First-principles data

P-doped SiGe (F-43m, 2.2×10²⁰ cm⁻³, 0.926% of Si sites substituted), ordered alloy, neutral dopants in a periodic supercell, undoped r2SCAN lattice parameters, without SOC / TASK on r2SCAN geometries (remark: not checked against measurements) / shift of the valence band edge on doping (aligned at the host's cores) -0.017 eV / spectral weight kept by the valence band edge 99 % / share of the valence band edge on P 0.4 % / shift of the conduction band edge on doping (aligned at the host's cores) -0.030 eV / spectral weight kept by the conduction band edge 98 % / share of the conduction band edge on P 1.8 %
Al-doped SiGe (F-43m, 7.3×10²⁰ cm⁻³, 3.12% of Ge sites substituted), ordered alloy, neutral dopants in a periodic supercell, undoped r2SCAN lattice parameters, without SOC / TASK on r2SCAN geometries (remark: not checked against measurements) / shift of the valence band edge on doping (aligned at the host's cores) 0.108 eV / spectral weight kept by the valence band edge 97 % / share of the valence band edge on Al 2.0 % / shift of the conduction band edge on doping (aligned at the host's cores) 0.049 eV / spectral weight kept by the conduction band edge 99 % / share of the conduction band edge on Al 0.7 %
gallium-doped 4H-SiC (P6_3mc) with [Ga_C] = 7.6×10²⁰ cm⁻³ (1.56% of that sublattice), periodic supercell, dopant charge state q = 0, h site next to 4 Si, undoped r2SCAN cell parameters, site point group 3m, SOC not included / HSE06 on r2SCAN geometries (remark: not checked against measurements; another form is close in energy, and other methods may prefer it) / shift of the valence band edge on doping (aligned at the host's cores) -0.126 eV / spectral weight kept by the valence band edge 79 % / share of the valence band edge on Ga 1.2 % / spin splitting of the valence band edge (minority minus majority) 0.021 eV / shift of the conduction band edge on doping (aligned at the host's cores) 0.001 eV / spectral weight kept by the conduction band edge 97 %
4H-SiC (space group P6₃mc) in which Sn replaces 2.08% of the Si atoms (1.0×10²¹ cm⁻³), periodic supercell, dopant charge state q = 0, h site next to 4 C, undoped r2SCAN cell parameters, site point group 3m, SOC not included / r2SCAN (remark: not checked against measurements; another form is close in energy, and other methods may prefer it) / shift of the valence band edge on doping (aligned at the host's cores) 0.002 eV / spectral weight kept by the valence band edge 97 % / share of the valence band edge on Sn 1.5 % / shift of the conduction band edge on doping (aligned at the host's cores) 0.014 eV / spectral weight kept by the conduction band edge 98 % / share of the conduction band edge on Sn 1.9 %
InGaZnO4 in the R3m structure with 25% W occupancy of the In positions (dopant density 3.1×10²¹ cm⁻³), non-SOC calculation, crystal with distinct Ga and Zn layers, ordered array of charge-neutral dopants, undoped lattice constants from r2SCAN / TASK on r2SCAN geometries (remark: not checked against measurements; dopant states pin the Fermi level, so the carrier count is an estimate) / shift of the valence band edge on doping (aligned at the host's cores) -0.032 eV / spectral weight kept by the valence band edge 98 % / share of the valence band edge on W 0.1 % / spin splitting of the valence band edge (minority minus majority) 0.005 eV / shift of the conduction band edge on doping (aligned at the host's cores) 0.285 eV / spectral weight kept by the conduction band edge 60 %
SnO2:W (P42/mnm, 6.25% of the Sn sublattice, [W] = 1.7×10²¹ cm⁻³), periodically repeated neutral dopants, lattice constants fixed at the undoped r2SCAN values, no SOC / HSE06 on r2SCAN geometries (remark: not checked against measurements; dopant states pin the Fermi level, so the carrier count is an estimate) / shift of the valence band edge on doping (aligned at the host's cores) 0.043 eV / spectral weight kept by the valence band edge 98 % / share of the valence band edge on W 0.0 % / spin splitting of the valence band edge (minority minus majority) 0.017 eV / shift of the conduction band edge on doping (aligned at the host's cores) 0.210 eV / spectral weight kept by the conduction band edge 88 %
Zn-doped InAs (F-43m, 2.8×10²⁰ cm⁻³, 1.56% of In sites substituted), periodic doping, neutral charge state, lattice vectors held at pristine r2SCAN+rVV10 values, SOC off / TASK on r2SCAN geometries (remark: not checked against measurements) / shift of the valence band edge on doping (aligned at the host's cores) 0.034 eV / spectral weight kept by the valence band edge 99 % / share of the valence band edge on Zn 0.9 % / shift of the conduction band edge on doping (aligned at the host's cores) 0.030 eV / spectral weight kept by the conduction band edge 100 % / share of the conduction band edge on Zn 0.6 %